Within PBEsol, YMnGa in P4/nmm is found to have a transverse acoustic velocity vT in polycrystalline form of 2.418 km/s and a Debye temperature from elastic wave velocities of 302.2 K.